Simulation summary

At the ωB97M-V//ωB97X-D3(BJ) level, gaseous WO2(OMe)2 (name: dimethoxodioxotungsten) shows an E(cation//cation) − E(cation//neutral) of -0.63 eV.
According to ωB97M-V//ωB97X-D3(BJ), gaseous TiCpH3 (name: (cyclopentadienyl)trihydridotitanium) has a positive-ion energy change on relaxing from the neutral's geometry (ion undergoes rearrangement) of -3.13 eV and an E(anion, optimized) − E(anion, neutral geometry) of -0.36 eV.
At the ωB97M-V//ωB97X-D3(BJ) level, gaseous Fe(CO)(NO)2 (name: carbonyldinitrosyliron) (remark: spin-contaminated) shows an E(cation//cation) − E(cation//neutral) of -0.46 eV and an E(anion, optimized) − E(anion, neutral geometry) of -0.47 eV.
According to ωB97M-V//ωB97X-D3(BJ), gaseous As(CF3)3 (name: tris(trifluoromethyl)arsine) has an E(cation//cation) − E(cation//neutral) of -0.82 eV.